Calculated properties

SevenNet-l3i5 (machine-learned potential) gives ordered Ta0.5Nb0.5B (010) (space group #38) (4.9 Å slab) an E_surf of 3.68 J m⁻². WC gives ordered Ta0.5Nb0.5C (11-20) (space group #166) (6.3 Å slab) (remark: doubtful: it includes the strain energy of another functional's geometry) an E_surf of 3.58 J m⁻². PBEsol gives the (100) surface of BiSbSe3 (space group Pnma) (11.6 Å film) an E_surf of 0.13 J m⁻². LDA predicts that Zr2Ir (101) (space group #140) (10.6 Å slab) (remark: doubtful: it includes the strain energy of another functional's geometry) has an E_surf of 2.05 J m⁻². PET-OMAD-S (machine-learned potential) gives ZrN (10-10) (space group #194) (5.5 Å slab) an E_surf of 2.05 J m⁻². r2SCAN predicts that CaGa2 (10-10) (space group #194) (3.8 Å slab) has an E_surf of 1.05 J m⁻². PET-OMAD-S+D3(BJ) (machine-learned potential) gives NaAgO (110) (space group #139) (19.9 Å slab) an E_surf of 0.64 J m⁻². PET-OMat-S (machine-learned potential) gives Cs2TeI6 (111) (space group #225) (13.4 Å slab) an E_surf of 0.02 J m⁻². In experiments on Y2O3 (cubic, Ia-3), the mean surface energy is 1.66 J/m² (surface enthalpy). PBE gives the (0001) surface of A-type Y2O3 (space group P-3m1) (17.7 Å film) an E_surf of 0.71 J m⁻². PBEsol gives V2CSi (11-20) (space group #166) (5.7 Å slab) an E_surf of 2.64 J m⁻². PBEsol predicts that Zr3Ga2 (100) (space group #127) (3.6 Å slab) has an E_surf of 2.21 J m⁻². PET-OMAD-S (machine-learned potential) predicts that the (010) surface of WTiO4 (space group Cmmm) (13.7 Å film) has an E_surf of 0.92 J m⁻². LDA predicts that tetragonal MoB (110) (6.5 Å slab) has an E_surf of 3.17 J m⁻². SevenNet-l3i5 (machine-learned potential) predicts that InGa2P2As (010) (space group #8) (8.0 Å slab) has an E_surf of 0.60 J m⁻². SevenNet-0 (machine-learned potential) gives NaLiAl2O4 (010) (space group #12) (4.3 Å slab) an E_surf of 1.71 J m⁻². r2SCAN predicts that LiCrRu2 (110) (space group #225) (8.2 Å slab) (remark: doubtful: it includes the strain energy of another functional's geometry) has an E_surf of 2.36 J m⁻². PET-MAD-S 1.6 (machine-learned potential) gives the (001) surface of SnF2 (space group P41212) (6.4 Å film) an E_surf of 0.44 J m⁻². Experiment gives Pt (Fm-3m) a mean surface energy of 2.28 J/m² (solid at melting point). PET-MAD-S 1.6 (machine-learned potential) gives hcp Pt (10-10) (4.8 Å slab) an E_surf of 1.47 J m⁻². r2SCAN predicts that ullmannite-type PdSbS (001) (space group #198) (6.3 Å slab) (remark: doubtful: it includes the strain energy of another functional's geometry) has an E_surf of 0.54 J m⁻². PBE gives the (010) surface of CoPdAs (space group Pnma) (5.5 Å film) an E_surf of 1.33 J m⁻². RPBE gives Al3As2Bi (100) (space group #119) (10.4 Å slab) (remark: doubtful: it includes the strain energy of another functional's geometry) an E_surf of 0.46 J m⁻². PBEsol gives cementite-type Pd3P (010) (3.7 Å slab) an E_surf of 1.59 J m⁻². PET-OMat-S (machine-learned potential) gives ordered PbS0.5Se0.5 (11-20) (space group #166) (6.5 Å slab) an E_surf of 0.52 J m⁻². Experimentally, Al (fcc, Fm-3m) has a mean surface energy of 1.14 J/m². WC predicts that the (0001) surface of dhcp Al (space group P63/mmc) (4.7 Å film) (remark: doubtful: it includes the strain energy of another functional's geometry) has an E_surf of 0.89 J m⁻². LDA predicts that TiSi (100) (space group #65) (7.2 Å slab) (remark: doubtful: it includes the strain energy of another functional's geometry) has an E_surf of 1.97 J m⁻². AM05 gives ZrWC2 (11-20) (space group #187) (4.6 Å slab) (remark: doubtful: it includes the strain energy of another functional's geometry) an E_surf of 2.84 J m⁻². MACE-MPA-0 (machine-learned potential) gives CoCu2 (100) (space group #12) (18.4 Å slab) an E_surf of 1.77 J m⁻². MACE-MPA-0 (machine-learned potential) predicts that rock salt ScS (110) (space group #225) (3.6 Å slab) has an E_surf of 0.88 J m⁻². PET-OMat-S (machine-learned potential) gives Ni5Ag2 (100) (space group #12) (15.3 Å slab) an E_surf of 1.64 J m⁻². PBEsol predicts that cubic AlN (110) (space group #216) (6.2 Å slab) has an E_surf of 2.40 J m⁻². PET-OMat-S (machine-learned potential) predicts that GaAl3As3Bi (11-20) (space group #160) (4.1 Å slab) has an E_surf of 0.41 J m⁻². PBEsol gives YNi2B2C (100) (space group #139) (5.3 Å slab) an E_surf of 2.47 J m⁻².